DFT results

1. VSnS4 (space group P-3m1), +2% uniaxial strain along [1-100]: DFT (LDA) average DOS within approximately ±0.2 eV of the Fermi level 0.357 states/eV per atom, spin polarization near the Fermi level 81.26 %, maximum local spin moment 1.022 μB, energy relative to the unstrained structure 3.212 meV/atom, applied uniaxial stress (σ > 0 for tension) 2.437 GPa
2. InFe₃O₆ (space group R3, No. 146): PET-OMat-S (machine-learned potential) mean atomic volume 11.2 Å^3/atom